Calculations on MnO (space group Cmc2_1, no. 36) (-2% equibiaxial strain in (001)) with DFT-HSE06 yield a largest Mn–ligand distance in the first coordination shell of 2.039 angstrom and a perpendicular strain ε⊥ along the (001) normal of 2.145 %.
Calculations on Fe3Mn2 (space group Fmmm, no. 69) with DFT-PBEsol yield a largest Mn–ligand distance in the first coordination shell of 2.425 angstrom.